Simulation summary

At the PBEsol (partly with r2SCAN force constants) + T-matrix and Boltzmann transport level, Se on C's site in 3C-SiC [F-43m] (charge +1, 1 unpaired electron, no free-carrier scattering, 1e20 defects/cm³) (remark: the same calculation in r2SCAN missed its lab check on dopants that give free carriers; the defect's scattering is probably a little low; leaves out scattering by the defect's spin or reorientation; may not be converged in the phonon mesh) shows a reduction of the lattice thermal conductivity at 300 K of 59 % and an added thermal resistivity at 300 K of 3.0 m K/kW. At the PBEsol (partly with r2SCAN force constants) + T-matrix and Boltzmann transport level, a N interstitial defect (N_i) in corundum (aluminium oxide) (direction-averaged, q = -3, n_def = 1e20 cm⁻³, carrier-phonon scattering not included) (remark: the same calculation in r2SCAN missed its lab check on dopants that give free carriers; the defect's scattering is probably a little low) shows a reduction of the lattice thermal conductivity at 300 K of 26 % and an added thermal resistivity at 300 K of 9.8 m K/kW. At the r2SCAN + T-matrix and Boltzmann transport level, a Pb substitutional on Si (Pb_Si) in zinc-blende GeSi (ordered host, 1×10²⁰ defects per cm³ in charge state 0) (remark: this method missed its lab check; the real, disordered material conducts heat much less well) shows a reduction of the lattice thermal conductivity at 300 K of 69 % and an added thermal resistivity at 300 K of 18 m K/kW. According to r2SCAN + T-matrix and Boltzmann transport, P on O's site in ZnInGaO4 [R3m] (ordered model, (3 Ga + 1 Zn)-coordinated O site, charge +1, P relaxed off the site, no free-carrier scattering, 1e20 defects/cm³, averaged over directions) (remark: this method missed its lab check on dopants that give free carriers; the defect's scattering is probably a little low; the real, disordered material conducts heat much less well; probably a little high, from the phonon mesh) has a reduction of the lattice thermal conductivity at 300 K of 24 % and an added thermal resistivity at 300 K of 13 m K/kW. At the PBEsol (partly with r2SCAN force constants) + T-matrix and Boltzmann transport level, a Sc substitutional on Ga (Sc_Ga) in wurtzite gallium mononitride [P63mc] (charge state 0, defect concentration 1×10²⁰ cm⁻³, orientational average) (remark: the same calculation in r2SCAN missed its lab check; from a small supercell, whose images affect the defect strongly) shows a reduction of the lattice thermal conductivity at 300 K of 27 % and an added thermal resistivity at 300 K of 1.6 m K/kW. At the r2SCAN + T-matrix and Boltzmann transport level, interstitial Al in C [Fd-3m] (charge +2, 1 unpaired electron, no free-carrier scattering, 1e20 defects/cm³) (remark: this method missed its lab check on dopants that give free carriers; leaves out scattering by the defect's spin or reorientation) shows a reduction of the lattice thermal conductivity at 300 K of 76 % and an added thermal resistivity at 300 K of 1.4 m K/kW. According to r2SCAN + T-matrix and Boltzmann transport, a P substitutional on Ga (P_Ga) in zinc-blende gallium monoarsenide (uncharged defects, concentration 1×10^20 cm^-3) (remark: this method missed its lab check) has a reduction of the lattice thermal conductivity at 300 K of 62 % and an added thermal resistivity at 300 K of 38 m K/kW. According to PBEsol (partly with r2SCAN force constants) + T-matrix and Boltzmann transport, a Ru substitutional on B (Ru_B) in cubic boron monoarsenide [F-43m] (N_defect = 1e20 cm^-3, charge state +1, free-carrier scattering omitted) (remark: the same calculation in r2SCAN missed its lab check on dopants that give free carriers; from a small supercell, whose images affect the defect strongly) has a reduction of the lattice thermal conductivity at 300 K of 88 % and an added thermal resistivity at 300 K of 5.8 m K/kW.